Computed values

Calculations on CoNiPtTa [F-43m] with v2-sregTM yield a density of states within about 0.2 eV of the Fermi level of 0.626 states/eV per atom and a mean Fermi velocity of 3.021 10⁵ m/s.
With PBEsol, we obtain for Hf2Si4TaV [Pmmm] a density of states within about 0.2 eV of the Fermi level of 0.515 states/eV per atom.